At the DFT (PBEsol) level, a lone Ru adatom at a B step of Ru(0001) whose edge carries Bi in every third site, the step having a triangular microfacet (remark: the adatom is metastable, as it's lower once it enters or rearranges the surface; functionals disagree on its spin; the added element's arrangement is assumed) shows a d(Ru)_min at the bottom of the step of 2.45 Å, a Bader partial charge at the base of the step of -0.06 e and a Hirshfeld local magnetic moment magnitude at the bottom of the step of 0.00 μB.